DFT results

When orthorhombic Al3NiPt2TiHf2 (Amm2, no. 38) is calculated with r2SCAN meta-GGA, the formation enthalpy is -0.9 eV per atom.
We ran r2SCAN meta-GGA on tetragonal ZnCoRhTa(100) surface (I-4m2, no. 119) (8.0 Å film) and found that its avg. NN distance r_NN is 2.526 Å, its film thickness t from the outermost nuclear positions is 6.417 Å and its minimum atomic pair distance r_min is 2.451 Å.
We ran PET-OMAD-S (machine-learned potential) on monoclinic AlIn2As2Sb(010) surface (Cm, no. 8) (8.6 Å film) and found that its surface energy per unit area is 0.5 J m⁻².
When a (11-20) surface slab of AlAg3 (about 9 Å thick, with Zn for the outermost Ag) is calculated with r2SCAN meta-GGA, the work function is 4.2 eV.
We ran r2SCAN meta-GGA on a Va_Te⁰ center (site 7 of 9) in a sheet of InBi3Sb2Te9 (30-atom cell, from the pure elements) and found that its defect formation energy is 1.4 eV.
We ran WC on tetragonal InRh2U2 (P4/mbm, no. 127) and found that its electronic DOS in a window of about ±0.2 eV centered on the Fermi energy is 2.250 states/eV per atom, its spin polarization P close to the Fermi level is 49.13 % and its maximum atom-resolved spin moment is 1.222 μ_B.
We ran r2SCAN meta-GGA on tetragonal Nb7Ti(100) surface (I4/mmm, no. 139) (6.9 Å film) and found that its avg. NN distance r_NN is 2.767 Å, its film thickness t from the outermost nuclear positions is 4.581 Å and its minimum atomic pair distance r_min is 2.747 Å.
We ran DFT-LDA on tetragonal GaBa5(110) surface (P4/mmm, no. 123) (5.8 Å film) and found that its work function is 1.1 eV.
When Al substituting for V in TaVO5 (Pnma) (1 in 4) is calculated with DFT (PBEsol) (remark: doubtful: the cell isn't fully relaxed), the theoretical largest energy gap near the Fermi level is 2.120 eV and the theoretical occupied-unoccupied gap is 0.000 eV.
When a (10-11) film of Co2PtNi2 (about 9 Å thick (on the ordered crystal's own axes), with Fe for the outermost Co) is calculated with r2SCAN meta-GGA, the work function is 4.6 eV.
When monoclinic SnCdO2(110) surface (P2_1/m, no. 11) (8.3 Å film) is calculated with WC (remark: doubtful: it includes the strain energy of another functional's geometry), the surface energy per unit area is 0.4 J m⁻².
When tetragonal In4ZrSc5(110) surface (P4/mmm, no. 123) (9.3 Å film) is calculated with HSE06 hybrid DFT (remark: doubtful: it includes the strain energy of another functional's geometry), the surface energy per unit area is 1.1 J m⁻².
When hexagonal Mn3BaAs3 (P6_3/m, no. 176) is calculated with PET-OMat-S (machine-learned potential), the volume per atom is 20 A^3/atom.
When a neutral In-on-Ru antisite in Y6RuIn2 (P-62m) (54-atom cell) is calculated with r²SCAN+SOC, the electronic DOS in a window of about ±0.4 eV centered on the Fermi energy is 1.149 states/eV per atom.
We ran r2SCAN meta-GGA on Au6CuIn2 (P42/mnm) and found that its lattice parameter a is 8.887 Å, its unit cell dimension c is 4.021 Å, its density ρ is 15.42 g/cc, its avg. NN distance r_NN is 2.832 Å and its minimum atomic pair distance r_min is 2.743 Å.
We ran PET-MAD-S 1.6 (machine-learned potential) on ZrGa2Al3 (C2/c) (remark: without LO-TO splitting) and found that its maximum zone-center phonon frequency (no LO-TO splitting) is 333 cm-1.